First-principles data

ilmenite NbLiO₃
functional: HSE06
theoretical bandgap: 5.52 eV
measured: NbLiO3 (trigonal, R3c): band gap = 4.2 eV (single crystal)